We ran transition-state theory on optB88-vdW//r2SCAN+rVV10 (no better than guessing on published processes) on the initial uptake of tetrakis(tert-butoxo)hafnium after the inhibitor trimethoxy(propyl)silane (100 Pa; a full layer wherever it stays) on bare W(110) versus amorphous Si3N4 with 4.3 NH2 and 4.3 NH per nm² (precursor at 10 Pa) (remark: r2SCAN+rVV10 missed its lab check on sticking probabilities; first steps on ideal surfaces, not a film's selectivity; one patch of a glass that a learned potential made; the slab has a lower form; this approach missed its lab check on selectivity) and found that its log10 of the uptake rate on W(110) over that on Si3N4 (150 °C) is -16.6.